First-principles data

Compound	Symmetry	experiment	Functional	Shear modulus [GPa]	Young's modulus [GPa]
monoclinic LiErMgWN4	Pc, no. 7	-	DFT (r2SCAN)	39	103
rhombohedral Mg2AlNbO6	R3, no. 146	-	DFT (r2SCAN)	94	240
hexagonal Rb2KAg9Au6	P6/mmm, no. 191	-	DFT (r2SCAN)	27	72
tetragonal CaPb5	P4/mmm, no. 123	-	DFT (r2SCAN)	16	42
monoclinic ErBiO4	P2/c, no. 13	-	DFT (r2SCAN)	37	103
RuIr4Te6Se4	C2/m	-	r2SCAN+rVV10	58	147
trigonal CoCu	P-3m1, no. 164	-	DFT (r2SCAN)	75	199
monoclinic SiO2	Cc, no. 9	SiO2 (amorphous, fused silica): shear modulus = 32 GPa, Young's modulus = 69 GPa (fiber)	DFT (r2SCAN)	29	62
monoclinic AlNbO3	C2/m, no. 12	-	DFT (r2SCAN)	94	245
monoclinic Al2TiV2O10	P21/m, no. 11	-	r2SCAN+U	78	198
VO(AsO4)	C2	-	DFT (r2SCAN)	40	90
Li3Pd2Tl4	P-3m1	-	DFT (r2SCAN)	17	46